DFT results

[HSE06 on r²SCAN geometries] non-crystalline InGaZnO4 formed by cooling at 3 kelvin per picosecond, O atom (bonded to 2 Ga and 2 Zn; to 2 Ga and 1 Zn without the defect; 2.63 Å from the defect) at interstitial H (charge -1; as H on metal; nearest metals Zn at 1.5 Å, Ga at 2.5 Å, Ga at 2.7 Å, In at 2.9 Å and Ga at 3.0 Å) (remark: such values missed their lab check; a learned potential made the glass; usually not the lowest form at this charge; includes a lasting rearrangement of the glass): oxygen-17 quadrupolar coupling C_Q = 2.61 MHz